reaction Rh(acac)(cod)* → Rh(cyclo[CH2CH2CHCHCH2CHCHCH])(acac)* + H* on Rh(111) precovered with 5.7 CO per nm², 1.57 nm² cell, acac: acetylacetonate, cod: 1,5-cyclooctadiene; optB88-vdW//rev-vdW-DF2 (remark: the same calculation in rev-vdW-DF2 missed its lab check on clean surfaces' barriers); activation barrier from the adsorbed reactant: 0.91 eV; energy of the transition state less that on the clean surface, both relative to the gas: -0.37 eV
reaction Ru(acac)2(CO)2* → Ru(CH3C(O)CHC(CH2)O)(acac)(CO)2* + H* on Ru(10-15) precovered with 8.9 H per nm², 1.69 nm² cell, acac: acetylacetonate; r2SCAN+rVV10//rev-vdW-DF2 (remark: the same calculation in rev-vdW-DF2 missed its lab check on clean surfaces' barriers); activation barrier from the adsorbed reactant: 0.54 eV
formation of atomic silicon and hexafluoroacetylacetonate from SiOC(CF3)(CHC(CF3)(O)) on Ir(100) (all species adsorbed), hfac: hexafluoroacetylacetonate; optB88-vdW//rev-vdW-DF2 (remark: the same calculation in rev-vdW-DF2 missed its lab check); activation barrier from the adsorbed reactant: 0.40 eV
the reaction CH3CH(CH3)OH* → CH3C(CH3)OH* + H* on Mo(110) precovered with 1.1 PhMe per nm², 1.75 nm² cell; r2SCAN+rVV10//rev-vdW-DF2 (remark: the same calculation in rev-vdW-DF2 missed its lab check on clean surfaces' barriers); activation barrier from the adsorbed reactant: 0.87 eV